Calculated properties

When a dangling bond of N3≡Ga• type near the Si3N4 interface with both polar faces of Al0.25Ga0.75N (0.6 Å into the Al0.25Ga0.75N from interface 1, the metal face, (0001), of Al0.25Ga0.75N against Si3N4, total charge 0, reaction: Ga• + H2 → Ga-H + H) is calculated with RPBE (remark: one path at one site in one model; the released atom ends up bonded, not free; an end point may not be fully relaxed; the path dips below its start; not checked against measurements), the ΔE = E_final − E_initial is 0.32 eV.
We ran PBEsol ΔSCF on r²SCAN+rVV10 geometries on a C atom (bonded to 2 H and 2 C; one of 2 alike) of intact adsorbed 3-hexyne on clean (110) surface of tungsten (θ = 0.88 nm⁻²) (remark: its lab check passed, but had no case like this) and found that its C 1s BE (vs. E_F, one-point calibration to experiment) is 284.88 eV.
We ran DFT-HSE06 on an interstitial manganese atom in Ge-I (net magnetization 5 μB (q = +2), 4 μB (q = +1)) (remark: such values missed their lab check) and found that its ΔE_rel at q = +2, initial geometry q = +1 is 0.08 eV, its Huang-Rhys parameter for charge state +2, from the relaxed geometry of charge state +1 is 5.3, its effective phonon energy ħΩ in charge state +2, along the +2/+1 configuration coordinate is 15 meV, its ΔE_rel at q = +1, initial geometry q = +2 is 0.07 eV, its Huang-Rhys parameter for charge state +1, from the relaxed geometry of charge state +2 is 5.0 and its effective phonon energy ħΩ in charge state +1, along the +2/+1 configuration coordinate is 15 meV.
We ran PBEsol ΔSCF on r²SCAN+rVV10 geometries on a C atom (bonded to O, and to O and Ga of the surface) of intact adsorbed CO on bare a-InGaZnO4 surface (θ = 0.86 nm⁻²) (remark: not checked against measurements; one small patch, and a learned potential made the glass; a bond of the surface opens) and found that its C 1s CLS vs. O-bonded C in gas-phase CO is -3.44 eV.
When a Ga atom (bonded to 4 O; 3.41 Å from the defect) at interstitial H (charge -1; as H on metal; nearest metals Zn at 1.6 Å, Zn at 1.8 Å, Zn at 2.8 Å, Zn at 3.2 Å and Ga at 3.3 Å) in amorphous GaZnO_x (Ga/Zn = 1/2) is calculated with DFT-r2SCAN (remark: not checked against measurements; a learned potential made the glass; usually not the lowest form at this charge; includes a lasting rearrangement of the glass; without the cell's charged background, about 0.2 eV higher per unit of positive charge; with the core hole its sign may differ), the Ga 1s BE shift (initial state only) vs. mean Ga BE of the defect-free film is -0.16 eV and the Ga 1s binding energy shift in the initial-state approximation, relative to the same atom without the defect is -0.07 eV.
We ran r²SCAN+rVV10 on GaEt3 adsorbed on 4H-SiC(0001), with one OH on each top Si atom (molecularly adsorbed at 1.02 per nm²) (remark: an idealized termination) and found that its net Bader charge of the adsorbate is 0.01 e and its vacuum energy level shift on adsorption is 0.12 eV.
We ran LAK on r²SCAN geometries on an O atom (bonded to 2 In and 1 Ga; 3.67 Å from the defect) at interstitial H (charge +1; as a hydroxyl; nearest metals Ga at 2.5 Å, Ga at 2.7 Å, In at 2.7 Å, In at 2.7 Å and Ga at 2.8 Å) in amorphous InGaO_x (In/Ga = 1/1) (remark: such values missed their lab check; a learned potential made the glass) and found that its oxygen-17 quadrupolar coupling C_Q is 5.19 MHz.
We ran r²SCAN+rVV10 on a full inhibitor layer of (dimethylamino)trimethylsilane (bound by SiMe3(NMe2) → SiC3H9* + C2H6N*, opening a bond of the surface) on amorphous Si3N4 with 4.3 F and 4.3 NH per nm² (1.16 nm² cell, 0.9 molecules per nm²) (remark: another form might fill its gaps; one patch of a glass that a learned potential made; the slab has a lower form; this layer may not form) and found that its vacuum-aligned highest occupied level of the slab is -5.54 eV and its E_CBM − E_vac of the slab is -1.79 eV.
We ran DFT-r2SCAN on interstitial H in a stack of amorphous HfO2 between Pt(111) electrodes (1.9 Å from the electrode's outer plane at interface 1, 9.9×10¹³ per cm²) (remark: one site in one model; only its sign was checked against measurements) and found that its electron barrier shift (positive for an increase in effective work function) is -0.16 eV.
We ran HSE06 on r²SCAN+rVV10 geometries on Ti-doped tetragonal Hf0.5Zr0.5O2 (P42/nmc) with 9.38% of the cation sites substituted (no applied stress, one SQS realization with cell contents Zr15Hf14Ti3O64) (remark: not checked against measurements) and found that its shift of the highest occupied level from its position in the polar Pca2_1 phase, using anion alignment is -0.14 eV and its CBM relative to the polar Pca21 phase's CBM, anion-aligned is 0.22 eV.
We ran ωB97M-V//ωB97X-D3(BJ) on the product adduct in the gas-phase ligand-exchange reaction of Ga(CH3)3 with SiH2I2 to give Ga(CH3)2I and SiH2ICH3 (spin-zero state) (remark: not checked against measurements) and found that its relative enthalpy ΔH at 298 K (isolated reactants taken as zero) is -120.3 kJ/mol.
We ran LC-ωPBE-D3(BJ)/SMD//B3LYP-D4 on the aqueous oxidation of the Si-Si bond of Si(OH)-Si at a corner of a ten-atom cage cut from silicon and capped with H, as on a (111) face (a cluster model of silicon) by peracetic acid (with 3 extra water molecules treated explicitly, 1 mol L⁻¹ etchant, oxidation via a multistep mechanism) (remark: this method missed its lab check; the change with temperature is unreliable) and found that its log₁₀(k_TST/s⁻¹) per bond (80 °C, [etchant] = 1 M) is -5.2.
We ran rev-vdW-DF2 on CH3CH(CH3)CHC(CH3)CH3 on the (0001) surface of ruthenium (remark: this method missed its lab check) and found that its adsorption energy E_ads (negative = bound) is -1.35 eV and its formation energy relative to CH4(g) and H2(g) is 3.72 eV.
We ran ωB97M-V//ωB97X-D3(BJ) on gaseous TeI4 (name: tellurium tetraiodide) and found that its I 5p contribution to the hole orbital after ionisation without geometry relaxation is 87 %, its Te 5s contribution to the hole orbital after ionisation without geometry relaxation is 6 %, its Te 5p contribution to the hole orbital after ionisation without geometry relaxation is 5 % and its hole-orbital RMS radius (vertical ionisation) is 3.0 Å.
We ran rev-vdW-DF2//r²SCAN+rVV10 on the etch step *TaCl4 + *Cl → TaCl5(g) (the Ta is an adatom, and takes Cl from the terrace) on (110) surface of tantalum carrying 0.8 Cl per nm² on the terrace (surface area of 1.23 nm² per cell) (remark: not checked against measurements; the initial surface has a lower form) and found that its reaction energy to the separated products is 5.32 eV.
When the complex formed by a carbon-on-nitrogen substitution and a sulfur-on-nitrogen substitution in zinc-blende BN (charge state +1, Cs symmetry) is calculated with DFT-r2SCAN, the average C–B bond length (3 bonds of the defect C, 96-site supercell, single k-point) is 1.570 Å and the net μ_spin is 1 μB.
We ran DFT-r2SCAN on HfCuGe2 in P4/nmm, tetragonal and found that its length of lattice vector a is 3.767 Å and its c-axis length is 9.090 Å.
We ran DFT (LDA) on antipolar o-Hf0.5Zr0.5O2 (Pbca) with 6.25% Gd cation substitution compensated by 1.56% vacancies on the O sublattice (in-plane lattice fixed to the polar phase's (111) plane at +2% biaxial strain, most stable orientation of this phase, one Hf15Zr15Gd2O63 special quasirandom structure) (remark: not checked against measurements) and found that its shortest edge length of the pseudo-cubic unit cell is 5.038 Å, its intermediate pseudocubic lattice parameter is 5.083 Å and its length of the longest pseudocubic cell edge is 5.242 Å.
We ran DFT-PBEsol on randomly placed Zr vacancies in ZrN in Fm-3m (2.9 per 100 lattice sites, or 6% of the Zr sites) and found that its typical Zr–Zr NN distance is 3.15 Å, its typical interatomic distance from zirconium to the closest nitrogen atom is 2.23 Å and its typical N–N NN distance is 3.13 Å.
We ran DFT-PBEsol on 6R-CaSi2 (remark: not checked against measurements) and found that its EPC constant λ is 0.197, its electron–phonon transport coupling parameter λ_tr for current along a is 0.210, its transport electron-phonon coupling constant λ_tr along c is 0.157 and its ω_log is 23.6 meV.
When the gas-phase dissociative ionization e⁻ + AsH2(tBu) → AsH(tBu)⁺ (rearranged) + H + 2 e⁻ is calculated with PBE0-D3(BJ)//ωB97X-D3(BJ) (remark: not checked against measurements), the thermochemical threshold E_th(0 K) is 10.63 eV.
When gaseous MoCl4(NMe2) (name: tetrachloro(dimethylamido)molybdenum) is calculated with ωB97X-D3(BJ), the zero-point energy correction is 2.395 eV.
When a pair of neutral Ar and Nb atoms in vacuum (lowest-energy electronic solution found) is calculated with scalar-relativistic r²SCAN, the E(next) − E(lowest) for the electron configurations found at R = 2.2 Å is 0.90 eV, the E(next) − E(lowest) for the electron configurations found at R = 2.4 Å is 0.70 eV, the E(next) − E(lowest) for the electron configurations found at R = 2.6 Å is 0.49 eV and the E(next) − E(lowest) for the electron configurations found at R = 2.8 Å is 0.33 eV.
We ran HSE06 at r²SCAN's lattice on a nitrogen-on-phosphorus substitution in zinc-blende GaP in F-43m, cubic (charge 0, Td symmetry, local vibrational mode: the only one, 3-fold degenerate) and found that its vibrational wavenumber in the harmonic approximation using a cell with 64 sites and a single k point is 494 cm⁻¹.